Calculated properties

[HSE06] Al2IrNi3Pt6 [P3m1, No. 156]: calculated band gap = 0.00 eV
[AM05] PdSc3 [Cmcm, No. 63], with the lattice vectors of Sc3Ni: calculated band gap = 0.00 eV